Rb2SiS3 (C2/m)
functional: DFT-r2SCAN
energy of formation: -1.31 eV per atom